Calculated properties

crystal, space group, method, remark, bulk modulus K [GPa]
orthorhombic intermetallic CaSn, "Cmcm, orthorhombic", PBEsol, -, 42
Y2RuCo3, R-3m, MACE-MPA-0 (machine-learned potential), -, 112
Y2SiSe, R-3m, PET-OMAD-S (machine-learned potential), -, 68
monoclinic Cd₂Zn₂STe₂Se, "Pm, monoclinic", PET-MAD-S 1.6 (machine-learned potential), -, 49
rhombohedral CaMgSe₂ (calcium magnesium selenide), "R-3m, rhombohedral", r²SCAN, -, 59
orthorhombic intermetallic CoCuAl₂, "Imm2, orthorhombic", MACE-MPA-0 (machine-learned potential), doubtful: it relaxed to a cell whose proportions differ from the given one's by over 8%, 154
tetragonal ordered Ga₀.₂Al₀.₈Sb, "I-4m2, tetragonal", PBEsol, -, 53
WTi2ZrC4, R3m, MACE-MPA-0 (machine-learned potential), -, 285
triclinic Ag₂InAlTe₂Se₂, "P1, triclinic", MACE-MPA-0 (machine-learned potential), -, 40
tetragonal intermetallic Pd₅Zn₂Cu, "I4/mmm, tetragonal", PBEsol, -, 179
Pd3In, Pmm2, PET-OMAD-S (machine-learned potential), -, 160
tetragonal BSi₂P, "I-42d, tetragonal", PBEsol, -, 124
trigonal intermetallic Ir₂In₃, "P-3m1, trigonal", BEEF-vdW, -, 122
orthorhombic Ga₂Al₂As₃P, "Cmm2, orthorhombic", PBEsol, -, 74
orthorhombic CoPd₃Si₈ (cobalt palladium silicide), "Cmmm, orthorhombic", HSE06, -, 155
orthorhombic intermetallic Hf₃Ru₆InGa₂, "Immm, orthorhombic", MACE-MPA-0 (machine-learned potential), -, 202
tetragonal ZnCdHg₂S₄ (zinc cadmium mercury sulfide), "I-4, tetragonal", PBEsol, -, 65
rhombohedral MgCdSTe, "R3m, rhombohedral", PBEsol, -, 45
tetragonal intermetallic MgY₂Sc, "P4/mmm, tetragonal", PET-MAD-S 1.6 (machine-learned potential), -, 39
trigonal Y₃ScC₂Se₂, "P3m1, trigonal", PBEsol, -, 109
La2ScSbTe6, Cm, MACE-MPA-0+D3(BJ) (machine-learned potential), -, 27
LaCuIrP2, I-4m2, HSE06, -, 136
Ta4W3, P6/mmm, SevenNet-l3i5 (machine-learned potential), -, 224
tetragonal intermetallic BaRhNiGa₂, "I-4m2, tetragonal", PBEsol, -, 60
Ru2GaP, P4/mmm, PET-MAD-S 1.6 (machine-learned potential), -, 224
hexagonal ordered ScSe₀.₅S₀.₅, "P6₃/mmc, hexagonal", MACE-MPA-0 (machine-learned potential), -, 82
orthorhombic Ni₆TaSb (nickel tantalum antimonide), "Cmmm, orthorhombic", PET-OMat-S (machine-learned potential), -, 190
Hf3Ni2Cu, P4/mmm, PBEsol, -, 157
LiScCuAl, F-43m, HSE12s, -, 79
rhombohedral RbLaSSe, "R3m, rhombohedral", PBEsol, -, 38
In5Ga3Sb8, R3m, PET-OMAD-S (machine-learned potential), -, 44
tetragonal intermetallic MoCo₂NiAl₂, "I4mm, tetragonal", SevenNet-l3i5 (machine-learned potential), -, 199